Calculated properties

Compound	Case	Theory	Remark	Result
elementary step Mo(CO)6* → Mo(CO)5* + CO* over the Si termination of hexagonal MoSi2(10-11)	-	r²SCAN+rVV10//rev-vdW-DF2	this method puts whole depositions too far uphill; the surface itself rearranges	reaction energy relative to isolated adsorbed species, without coadsorbate interactions -1.99 eV
disordered RuO2 layer on Ru(0001), with 3.8 OH per nm² (a model of ruthenium's native oxide)	reaction OH* + AcOH → OAc* + H2O (AcOH = acetic acid), in-plane cell area 1.57 nm²	RPBE//r²SCAN+rVV10	not checked against measurements; its electronic state is in doubt; one patch of a glass that a learned potential made; the path is probably at a poor site	reaction energy before product desorption, relative to the separated reactants 0.11 eV; reaction energy including product desorption, relative to the separated reactants 0.27 eV; by-product desorption energy 0.16 eV
CH2CHCHCH2* + O* → CH2CHCHCH* + OH* on Ru(10-15)	-	r²SCAN+rVV10//rev-vdW-DF2	not checked against measurements	reaction energy relative to isolated adsorbed species, without coadsorbate interactions 0.64 eV
SiClF3(a) → SiClF2(a) + F(a) on the Si-terminated (10-12) face of NbSi2	-	optB88-vdW//rev-vdW-DF2	not checked against measurements	reaction energy relative to isolated adsorbed species, without coadsorbate interactions -0.33 eV